We ran r2SCAN on Cd₂OSe in Pnma (remark: without LO-TO splitting) and found that its highest Γ-point phonon frequency is 484 cm-1.
We ran optB86b-vdW on PbCrF₆ in R3̄ (remark: doubtful: it includes the strain energy of another functional's geometry) and found that its E_f is -2.53 eV/atom.
We ran BLYP on Rb2MgSiS4 in I-42m and found that its frequency of the lowest Γ-point optical mode (negative values denote imaginary frequencies) is 23.81 cm-1.
We ran PBEsol on In₂GaAsBi₂ in I4̄m2 and found that its bulk modulus K is 43 GPa.
We ran MACE-MPA-0 (machine-learned potential) on Y₂SbO₂ in I4/mmm and found that its c44 is 21.24 GPa, its Poisson's ratio (Voigt–Reuss–Hill average) is 0.346, its longitudinal sound velocity v_l (polycrystalline) is 4.852 km s⁻¹, its polycrystalline shear wave velocity is 2.354 km s⁻¹ and its Debye temperature derived from elastic moduli is 290.7 K.
When α-LiMgP is calculated with MS1, the computed lowest direct bandgap is 3.463 eV.
When MnHfF₆ in R3̄ is calculated with HISS (remark: doubtful), the direction-averaged hole mass m_h (harmonic mean) is 1.628 m₀.
We ran HSEsol on CoNi₃Cu₂ in P3m1 and found that its total magnetic moment per atom is 0.72 μ_B/atom.